Calculated properties

When Ni3 Sr2 (10-10) (P-3m1, #164) (10.5 Å thick film) is calculated with vdW-DF-cx, the electron work function is 3.0 eV.
We ran GGA-PBEsol on ordered Sn0.8Ge0.2Se (I4, #79) and found that its volume per atom is 26 Å³/atom.
When sulfur-site phosphorus (P_S) (next to 6 Y) in S3 Sr1 Y2 (P-3m1, #164) (1 out of 12) is calculated with HSE12s, the D(E) averaged from about 0.4 eV below to about 0.4 eV above EF is 0.249 states/eV per atom.
When Ag2 Cl3 Na1 (100) (I4/mmm, #139) (7.8 Å thick film) is calculated with MS1 (remark: doubtful: it includes the strain energy of another functional's geometry), the surface energy γ is 0.3 J m-2.
When neutral antisite germanium on the nickel sublattice (Ge_Ni) in Ge4 Hf2 Ni4 Ti1 (Immm, #71) (cell size N_atoms = 33) is calculated with GGA-PBEsol, the D(E) averaged from about 0.4 eV below to about 0.4 eV above EF is 0.495 states/eV per atom.
We ran r²SCAN on the (11-20) surface of Ta2MoN3 (P-6m2) (7.3 Å film) and found that its mean nearest-neighbour distance is 2.121 Å, its z_max − z_min of the slab's atomic positions is 5.692 Å and its smallest interatomic separation is 2.046 Å.
We ran optB88-vdW on Hf1 N4 Nb1 Ti2 (P4mm, #99) and found that its D(E) averaged from about 0.4 eV below to about 0.4 eV above EF is 0.418 states/eV per atom.
When manganese-site palladium (Pd_Mn) in Mn2AlB2 MAB phase (1 out of 10) is calculated with MACE-MPA-0 (machine-learned potential), the substitution energy E_sub is 1.8 eV.